With r2SCAN+rVV10, we obtain for YFrTe2 [R-3m] an average Bader volume per Fr atom of 43.8 Å3, an average Bader volume per Y atom of 16.8 Å3 and an average Bader volume per Te atom of 49.2 Å3.